At the r2SCAN meta-GGA level, Ba₂SH₂ in I4/mmm, no. 139 shows a mean electron mass of 0.54 electron masses.

According to r2SCAN meta-GGA, SrMgAsH in P3m1, no. 156 (remark: doubtful: two programs disagree under PBEsol) has a mean electron mass of 0.34 electron masses.

According to TASK, NaLiSeO₄ in I-4, no. 82 has a mean electron mass of 1.06 electron masses.

According to r2SCAN meta-GGA, CaZr₂TeO₈ in Cmmm, no. 65 (remark: doubtful: two programs disagree under PBEsol) has a mean electron mass of 0.79 electron masses.

According to HISS, HgAl₄As₄S in R3m, no. 160 has a mean electron mass of 0.18 electron masses.

According to r²SCAN+rVV10, half-Heusler HfCoBi has a mean electron mass of 1.37 electron masses.

According to HSE06 hybrid DFT, CaZrRhAl in F-43m, no. 216 (remark: doubtful) has a mean electron mass of 0.30 electron masses.

According to HSE06 hybrid DFT, Fr₂KYI₆ in Fm-3m, no. 225 (remark: doubtful) has a mean electron mass of 1.06 electron masses.

At the optB88-vdW level, Na₂HOCl in P4mm, no. 99 shows a mean electron mass of 0.43 electron masses.

At the MS-PBEl level, Cu2CdZrS2Se2 in Fmm2 shows a mean electron mass of 0.75 electron masses.

According to r2SCAN meta-GGA, BeZnS₂ in Pmn2₁, no. 31 has a mean electron mass of 0.39 electron masses.

According to r²SCAN-L, YNaSTe in Cmmm, no. 65 has a mean electron mass of 0.40 electron masses.

At the TASK level, Pb₆Bi₃IBr₂ in C2/m, no. 12 shows a mean electron mass of 0.13 electron masses.

At the r2SCAN meta-GGA level, ordered Ga₂Te₀.₅Se₂.₅ in P1, no. 1 shows a mean electron mass of 0.17 electron masses.

At the GGA-PBEsol level, Mg2Cd3ZnTe6 in C222 shows a mean electron mass of 0.10 electron masses.

According to GGA-PBEsol, LiLaS2 in P-3m1 has a mean electron mass of 0.72 electron masses.